Calculated properties

Q: What does r²SCAN give for Ca2Al3Si4 (space group Cmc21, No. 36)?
A: The absorption cross section per particle volume (C_abs/V) for a small sphere immersed in water, 400 to 700 nm is 10 μm²/μm³ and the absorption cross section per particle volume (C_abs/V) for a small sphere immersed in water, 700 to 1350 nm is 3.6 μm²/μm³.

Task: estimate the r²SCAN result for YbCo2 (space group Fd-3m).
Answer: colour parameter L* 84, CIELAB red-green coordinate a* 0.00, CIE b* 7 and chroma (C*ab) 7

Q: What does r²SCAN give for LaSc2Co9 (space group R-3m)?
A: The relative change in magnetic moment per unit volumetric strain, (dM/M)/(dV/V) is 0.92 and the bulk modulus (K) is 127 GPa.

Task: estimate the r²SCAN+rVV10 result for Rb2TaSeCl5 (space group I4mm).
Answer: computed energy gap 2.10 eV

Q: What does r²SCAN give for BeCdGe2P4 (space group I-4, No. 82)?
A: The average QTAIM atomic volume of Be is 2.5 Å3, the average QTAIM atomic volume of Cd is 20.2 Å3, the average QTAIM atomic volume of Ge is 16.7 Å3 and the average QTAIM atomic volume of P is 25.8 Å3.

Task: estimate the r²SCAN+rVV10 result for Rb5GeP3 (space group Pnma).
Answer: per-atom electron population of the occupied Rb(4p) states 6.0, centroid of the occupied Rb 4p PDOS (E_VBM = 0) -12.15 eV, per-atom electron population of the occupied Ge(4s) states 1.3, centroid of the occupied Ge 4s PDOS (E_VBM = 0) -9.24 eV, per-atom electron population of the occupied Ge(4p) states 2.6 and per-atom electron population of the occupied P(3p) states 4.4

Q: What does r²SCAN give for TiV2C (space group Cmcm, No. 63)?
A: The reflectivity at 450 nm is 52 %, the reflectivity at 550 nm is 50 %, the reflectivity at 633 nm is 51 % and the reflectivity at 650 nm is 51 %.

Q: What does HSE06 give for NiPd3As8 (space group R-3, No. 148)?
A: The computed energy gap is 0.00 eV.

Q: What does r²SCAN give for Y2PtGa (space group P4/mmm)?
A: The Im ε_inter at ħω = 0.5 eV is 74, the Im ε_inter at ħω = 0.75 eV is 28, the Im ε_inter at ħω = 1 eV is 19, the Im ε_inter at ħω = 1.25 eV is 15, the Im ε_inter at ħω = 1.5 eV is 15 and the Im ε_inter at ħω = 2 eV is 15.

Q: What does r²SCAN+rVV10 give for TlGeON (space group Pca21)?
A: The hole effective mass along the c axis is 1.0 mₑ, the mh* (∥ a) is 3.9 mₑ and the effective mass of holes in the b direction is 10 mₑ.

Task: estimate the r²SCAN result for CaAu9Bi2 (space group P63/mmc, No. 194).
Answer: maximum ρλ over the transport axes 26.6 ×10⁻¹⁶ Ω m²

Q: What does r²SCAN give for Re4Si7 (space group Cm, No. 8)?
A: The shear modulus G is 183 GPa, the Young's modulus is 438 GPa, the Poisson's ratio is 0.19, the volumetric mass density is 10.4 g cm⁻³, the bulk modulus (K) is 236 GPa and the universal anisotropy is 0.09.

Q: What does r²SCAN+U shifted to the HSE06 gap give for MgNi2O4 (space group Cm, No. 8)?
A: The static refractive index n(0) is 2.63, the optical dielectric constant is 6.90, the index of refraction at 589 nm is 3.12, the zero-frequency electronic birefringence Δn(0) is 0.235, the Δn at 589 nm is 0.501 and the direct absorption onset at α = 1 μm⁻¹ is 1.78 eV.

Q: What does r²SCAN give for Sc6ZnP2S3 (space group C2/m, No. 12)?
A: The reflectivity at 450 nm is 31 %, the reflectivity at 550 nm is 34 %, the reflectivity at 633 nm is 43 % and the reflectivity at 650 nm is 44 %.

Q: What does r²SCAN+U shifted to the HSE06 gap give for PbFe3(P2O7)2 (space group P21/c, No. 14)?
A: The real part of the refractive index for E ∥ b at 589 nm is 1.80, the RI at 589 nm (vibration direction 38° from a) is 1.80 and the refractive index n for 589 nm light polarised at 16° to the c axis is 1.82.

Task: estimate the r²SCAN+rVV10 result for KTlHgSe2 (space group Pccm).
Answer: shortest Hg–Se bond length 2.44 Å, shortest K–Se bond length 3.26 Å and shortest Tl–Se bond length 3.26 Å